Simulation summary

Formula  Space group  Theory  Vibrational free energy F$_{vib}$ at T = 50 K [meV atom⁻¹]  Vibrational free energy F$_{vib}$ at T = 100 K [meV atom⁻¹]  Vibrational free energy F$_{vib}$ at T = 200 K [meV atom⁻¹]  Vibrational free energy F$_{vib}$ at T = 298 K [meV atom⁻¹]  Vibrational free energy F$_{vib}$ at T = 600 K [meV atom⁻¹]  Vibrational free energy F$_{vib}$ at T = 1000 K [meV atom⁻¹]
NaSnP  P63mc  r²SCAN+rVV10  30  25  4  -28  -169  -415
Li$_3$NbO$_4$  No. 13  r²SCAN  70  69  63  49  -28  -185
Zn2PN3  Cmc21  r²SCAN  87  86  79  66  -6  -154
BaGaH$_5$  No. 4  r²SCAN  132  129  119  104  31  -112
Ba(O$_2$)F$_3$  No. 2  r²SCAN+rVV10  49  45  27  -1  -126  -349
Li2O2  P-6m2  r²SCAN  75  74  68  56  -17  -167
AgZnMn$_4$Se$_8$  No. 216  r²SCAN  26  21  -2  -36  -184  -439
Sc4OsCl4  C2/c  r²SCAN  34  31  15  -11  -135  -359
BaY2PtO5  P4/mbm  r²SCAN  53  50  37  16  -89  -285
ZnSnF$_4$  No. 2  r²SCAN  40  37  20  -6  -127  -346
CuMg$_2$(PO$_4$)$_2$  No. 2  r²SCAN  91  90  84  72  3  -140
erniggliite (Tl$_2$SnAs$_2$S$_6$)  -  r²SCAN+rVV10  30  24  -1  -36  -185  -443